With r²SCAN ΔSCF, we obtain for an O atom (neighbours Zn at 2.03 Å (which has 4 O), In at 2.09 Å (4 O), In at 2.11 Å (5 O); 2.53 Å from the defect) at an O vacancy holding one H (charge +1; as H on metal; the missing O was bonded to 2 In and 1 Zn; nearest metals Zn at 1.8 Å, In at 2.0 Å, In at 2.3 Å, In at 3.2 Å and Zn at 3.5 Å) in amorphous InZnO_x (In/Zn = 1/2) (remark: not checked against measurements; a learned potential made the glass; without the cell's charged background, about 0.2 eV higher per unit of positive charge) an O 1s XPS binding energy shift vs. the mean over O atoms in the defect-free film of 0.35 eV.

Calculations on an H atom (neighbours Ga at 1.61 Å (which has 4 O), Zn at 1.87 Å (4 O); nearest O at 2.43 and 2.46 Å) at an O vacancy with one H 2.5 Å away (charge -1; as H on metal; the missing O was bonded to 2 Ga and 2 Zn; the metals nearest to the vacant site are Zn at 1.6 Å, Ga at 2.1 Å, Ga at 2.2 Å, Zn at 2.4 Å and Ga at 3.6 Å) in amorphous GaZnO_x (Ga/Zn = 2/1) with DFT-r2SCAN (remark: such values missed their lab check, which had only other elements; a learned potential made the glass; metals trap two of the electrons) yield a ²H quadrupole coupling constant C_Q of 0.078 MHz and a quadrupole asymmetry parameter η of 0.23.

Calculations on a C atom (in C6H6N; bonded to H and 2 C; one of 4 alike) of the adsorbed product of the step OH* + aniline → NHPh* + H2O on hydroxylated m-ZrO2(-111) slab with 4.5 bridge-bonded OH per nm² of surface (surface coverage 0.75 nm⁻²) with r²SCAN ΔSCF on r²SCAN+rVV10 geometries (remark: not checked against measurements; the product may have lower forms) yield a core-level C 1s binding-energy shift (relative to C bonded to H and 2 C in gaseous aniline, C-C 1.39 to 1.40 Å) of -1.08 eV, an initial-state part of the C 1s shift (relative to C bonded to H and 2 C in gaseous aniline, C-C 1.39 to 1.40 Å) of 0.23 eV and a final-state (screening) part of the C 1s shift (relative to C bonded to H and 2 C in gaseous aniline, C-C 1.39 to 1.40 Å) of -1.31 eV.

With r²SCAN+rVV10, we obtain for CH4 adsorbed on a clean amorphous HfO2 surface (undissociated, 0.84 molecules/nm²) (remark: not checked against measurements; one small patch, and a learned potential made the glass) an E_ads (negative for stable adsorption) of -0.46 eV.

Calculations on Nb single atom on defective free-standing 1H-MoSe2 monolayer with a seven-atom vacancy (1 Mo + its 6 Se neighbours) with r²SCAN+rVV10 (remark: this method missed its lab check; includes a lasting relaxation of the sheet; the empty opening is metastable) yield a depth of the deepest binding site below the free-atom energy (positive if bound) of 8.36 eV, a transition-state energy for penetration relative to the free atom of -7.58 eV, an energy change on moving one Nb atom from the bulk to its most stable site of -1.60 eV, an energy relative to bulk Nb at the transition state for passing through of -0.82 eV, an energy relative to an adatom on the pristine sheet at its deepest site of -6.17 eV and an energy at the through-sheet saddle point with respect to an adatom on the defect-free sheet of -5.38 eV.

With DFT-HSE06, we obtain for Ir incorporated on the Si sublattice in quartz (SiO2) (P3_221) (charge -2, spin 1/2, about C1 symmetry, nucleus: O with 1 Si at 1.58 Å and 1 Ir at 2.03 Å, 2.03 Å from the atom with the most spin) an isotropic ¹⁷O hyperfine constant A_iso of -1.29 MHz, an A_dip(¹⁷O) (A∥ = A_iso + 2A_dip) of -3.73 MHz, a N↑ − N↓ in the atom's Voronoi cell of 0.025 electrons and a p contribution to the site's PAW-sphere spin magnetisation of 0.013 electrons.

Calculations on an individual Y atom on the (111) surface of Ag with transition-state theory on r²SCAN+rVV10 (remark: this method missed its lab check on barriers; only a scale, as the barrier is under 3 kT) yield a site-to-site jump frequency per path along the easiest direction at 25 °C of 7.2e+11 s⁻¹, a site-to-site jump frequency per path along the easiest direction at 100 °C of 8.4e+11 s⁻¹, a site-to-site jump frequency per path along the easiest direction at 250 °C of 1e+12 s⁻¹ and a site-to-site jump frequency per path along the easiest direction at 400 °C of 1.1e+12 s⁻¹.

Calculations on gaseous BCl2(hmds) (name: (bis(trimethylsilyl)amino)dichloroborane) with binary-encounter-Bethe (BEB) theory on Hartree-Fock orbitals with an ωB97M-V threshold (remark: this method missed its lab check) yield a maximum total EI cross section of 32.0 Å².